Calculated properties

According to HSE06@PBE, monoclinic Zn6MoWN8 (space group Pm) (+1% biaxial strain parallel to (010)) has a calculated smallest direct gap of 3.948 eV.